DFT results

Ir$_{5}$TiSc$_{2}$B$_{2}$ in P4/mbm, #127 by r²SCAN => net magnetization 0.00 μB per atom
Ba$_{3}$Si$_{4}$P$_{6}$ in P2$_{1}$/m, #11 by r2SCAN+rVV10 => shear modulus μ 36 GPa, Young's modulus 89 GPa
Nd2Rh4Sn3 in Cmce, (110) surface by r²SCAN => workfunction 3.92 eV
Zr$_{4}$N$_{3}$ in R-3m, #166 by r²SCAN => formation energy per atom -1.70 eV/atom
CuZr$_{3}$O in Cmcm, #63 by r²SCAN => calculated bandgap energy 0.00 eV
AlZnSbTe in R3m, #160 by r2SCAN+rVV10 => mean atomic volume 28.7 Å³ per atom
RuTa$_{4}$ in R-3m, #166 by r²SCAN => formation energy per atom -0.23 eV/atom
Ta$_{2}$InSe$_{4}$ in Imm2, #44 by r2SCAN+rVV10 => formation energy per atom -0.83 eV/atom
ThK$_{4}$O$_{4}$ in C2/m, #12 by r²SCAN => net magnetization 0.00 μB per atom
Fe$_{13}$Si$_{3}$ in Pm-3m, #221 by r²SCAN => mean atomic volume 11.3 Å³ per atom
CuPt-ordered Ga$_{2}$AsP(11-20) slab by r²SCAN => surface formation energy 0.79 J m⁻²
HgAg$_{2}$GeO$_{4}$(111) slab in Fmm2, #42 by r²SCAN => surface formation energy 0.50 J m⁻²